{"formula": "OH-terminated amorphous SiO2 (4.1 OH nm⁻²)", "case": "reaction O-H* + RuO4 → O-RuO3(OH)* at a full inhibitor layer of pivalic acid (bound by tBuCOOH + OH* → C5H9O2* + H2O; 2.8 per nm²), less one molecule per cell,, 1.45 nm² cell, gas at 10 Pa", "xc": "transition-state theory on optB88-vdW//r2SCAN+rVV10", "remark": "not checked against measurements; one patch of a glass that a learned potential made; the product can fall back, so it assumes a further step that takes 1 s; the slab has a lower form; with estimated vibrations", "log10 of the net rate per site in s⁻¹, ignoring competing reactions (150 °C)": -19.2, "log10 of the net rate per site in s⁻¹, ignoring competing reactions (250 °C)": -17.9, "log10 of the net rate per site in s⁻¹, ignoring competing reactions (350 °C)": -16.9}
{"formula": "(0001) surface of β-Si3N4 terminated by NH2 (6.0 nm⁻²) and NH (6.0 nm⁻²)", "case": "etch step (*N)2(*NH)SiCl + HF(g) → (*N)2SiClF···*NH2 (HF adding across the Si-N back bond (to *NH)), 1.50 nm² cell", "xc": "HSE06-D3(BJ)//r2SCAN+rVV10", "remark": "not checked against measurements", "adsorption energy before reaction (negative if bound) [eV]": -0.70, "reaction energy (from the separated reactants to the product) [eV]": 0.35, "reaction energy (from the separated reactants to the product, at the best site found) [eV]": 0.30}
{"formula": "amorphous InGaZnO4 of low density (5.24 g/cm³)", "case": "In atom (bonded to 6 O; 3.86 Å from the defect) at an O vacancy (charge 0; the missing O was bonded to 1 In, 2 Ga and 1 Zn; nearest metals Zn at 1.7 Å, Ga at 1.8 Å, Ga at 1.9 Å, In at 2.5 Å and Zn at 3.7 Å)", "xc": "LAK on r2SCAN geometries", "remark": "such values missed their lab check, which had only other elements; a learned potential made the glass", "quadrupole coupling C_Q of ¹¹⁵In [MHz]": 293}
{"formula": "Zr2Si", "sg": "I4/mcm, no. 140", "case": "point defect V_Zr", "xc": "PBEsol + transition-state theory with r2SCAN vibrations", "remark": "the same calculation in r2SCAN missed its lab check on diffusion in compounds", "log10 of the defect's own diffusion coefficient in cm²/s at 300 °C (in the basal plane)": -16.1}
{"formula": "amorphous In-Ga-O with In:Ga = 1:1", "case": "O atom (bonded to 2 In and 2 Ga; 3.14 Å from the defect) at interstitial H (charge +1; as a hydroxyl; nearest metals Ga at 2.5 Å, Ga at 2.6 Å, In at 2.7 Å, In at 3.0 Å and In at 3.0 Å)", "xc": "r2SCAN", "remark": "not checked against measurements; a learned potential made the glass; without the cell's charged background, about 0.2 eV higher per unit of positive charge; with the core hole its sign may differ", "initial-state O 1s binding-energy shift (relative to its element's mean in the defect-free film) [eV]": -0.02, "initial-state O 1s binding-energy shift (relative to the same atom without the defect) [eV]": 0.34}
{"formula": "bare Cu(111) slab", "case": "F atom (bonded to 2 Cu of the surface) of intact adsorbed IF5, coverage 1.14 per nm²", "xc": "r2SCAN ΔSCF on r2SCAN+rVV10 geometries", "remark": "not checked against measurements; partly dissociated, with a bond stretched by over 18%", "core-level F 1s binding-energy shift (relative to F bonded to I in gaseous IF5, 1.89 Å from its heavy neighbour, after adding the adsorbate-free surface's work function) [eV]": -5.00, "initial-state part of the F 1s shift (relative to F bonded to I in gaseous IF5, 1.89 Å from its heavy neighbour, after adding the adsorbate-free surface's work function) [eV]": -1.70, "final-state (screening) part of the F 1s shift (relative to F bonded to I in gaseous IF5, 1.89 Å from its heavy neighbour, after adding the adsorbate-free surface's work function) [eV]": -3.30}
{"formula": "monoclinic HfO2", "sg": "P21/c", "case": "Tc on Hf's site, net spin 2 μB at charge +1 and 3 μB at charge 0", "xc": "HSE06", "remark": "such energies were too low in their lab check", "vertical emission energy if radiative (electron capture at charge +1) [eV]": 2.22, "vertical photoionization energy (electron release from charge 0) [eV]": 5.12}
{"formula": "cleavage of the Si–H bond in the Si(GeH3)2(OH)–H cluster model of SiGe by HF2⁻ in aqueous solution", "case": "3 further explicit waters, etchant at 1 mol/L, associative path", "xc": "LC-ωPBE-D3(BJ)/SMD//B3LYP-D4", "remark": "this method missed its lab check", "Gibbs energy of the reactant complex relative to the separated reactants (25 °C) [kJ/mol]": 20.9, "Gibbs energy of the first transition state relative to the separated reactants (Si-F forms, 25 °C) [kJ/mol]": 58.6, "Gibbs energy of the intermediate relative to the separated reactants (adduct, 25 °C) [kJ/mol]": 39.3, "Gibbs energy of the second transition state relative to the separated reactants (Si-H breaks and 2 H transfers, 25 °C) [kJ/mol]": 78.8, "Gibbs energy of the product complex relative to the separated reactants (25 °C) [kJ/mol]": -58.5}
{"formula": "amorphous phase of In-Ga-Zn-O with 1:3:6 cation stoichiometry", "case": "H atom (of a hydroxyl; nearest O at 1.002 and 1.73 Å; its O has Zn at 2.03 Å (which has 4 O), Zn at 2.11 Å (5 O), In at 2.28 Å (5 O)) at interstitial H (charge +1; as a hydroxyl; nearest metals Zn at 2.4 Å, Zn at 2.5 Å, Zn at 2.7 Å, Ga at 2.9 Å and In at 2.9 Å)", "xc": "LAK on r2SCAN geometries", "remark": "such values missed their lab check, which had only other elements; a learned potential made the glass", "quadrupole coupling C_Q of ²H [MHz]": 0.191, "field-gradient asymmetry η": 0.05}
{"formula": "Al7BN8", "sg": "Cm", "case": "C on N's site, an ordered alloy, on the 2a site with 1 B + 3 Al neighbours at a mean 1.83 Å", "xc": "DD-RSH-CAM", "distance from the C atom to its nearest neighbour, B (charge 0) [Å]": 1.63, "displacement of the C atom from the lattice site (charge 0) [Å]": 0.09, "distance from the C atom to its nearest neighbour, B (charge -1) [Å]": 1.54, "displacement of the C atom from the lattice site (charge -1) [Å]": 0.07}
{"formula": "2H-WS2", "sg": "P63/mmc, no. 194", "case": "point defect N_i", "xc": "DD-RSH-CAM", "remark": "a lower state may be missing; this method missed its lab check", "highest stable charge [e]": 0.00, "lowest stable charge [e]": -1}
{"formula": "face-centred cubic iridium (100) with 4.2 × 10¹⁸ chlorine atoms per m², deposited randomly and annealed", "case": "mean of 2 samples, 118 Å² surface cell", "xc": "r2SCAN", "mean Ir-Cl bond length between added atoms and the substrate [Å]": 2.38}
{"formula": "the reaction AlH(CH3)2* + TiBr4* → AlH(CH3)2Br* + TiBr3* on Al-terminated γ-TiAl(110)", "xc": "harmonic transition-state theory on rev-vdW-DF2", "remark": "this method missed its lab check on barriers; a bond is so stretched that an adsorbate may be little more than its pieces; the barrier may be too low, as DFT didn't follow the whole path", "log10 of the backward rate constant in s⁻¹ (300 °C, per site at unit coverages)": 2.3}
{"formula": "process NbF5(NH3)(g) + e⁻ → NbF4(NH3)(g) + F⁺(g) + 2e⁻", "xc": "PBE0-D3(BJ)//ωB97X-D3(BJ)", "remark": "not checked against measurements", "thermochemical threshold energy at 0 K [eV]": 22.75}
{"formula": "ferroelectric orthorhombic ZrO2", "case": "vanadium on the zirconium site", "xc": "r2SCAN with HSE06 band edges", "remark": "such peaks were too low in GaN; this method missed its lab check on levels", "emission peak if radiative (hole capture at charge -1) [eV]": 1.79}
{"formula": "monolayer H-terminated Si(110) (one H per top Si atom) after adsorbing 4.8 HCl molecules per nm²", "case": "removal of one surface atom as SiHCl2(g), 1.25 nm² cell", "xc": "rev-vdW-DF2//r2SCAN+rVV10", "remark": "not checked against measurements; a rebuilt layer, which a real surface needn't reach; an upper bound", "removal energy (at the easiest site found, with any ligands taken from the surface) [eV]": 2.89}